DFT results

r2SCAN+U predicts that MgScMoO4 (Imma) (at 600 K) has a median phonon MFP for thermal transport of 83 nm, a median v_g of heat-carrying phonons of 3.7 km s⁻¹ and a thermal-conductivity-weighted median phonon lifetime of 19 ps.